DFT results

Crystal; Symmetry; Case; Method; Strain energy [meV per atom]; Direction-averaged in-plane stress σ_ip (positive for tension) [GPa]
Mn2FeCo; Immm; +1.6% equibiaxial strain in (001); MEAM (force field); 5.495; 4.515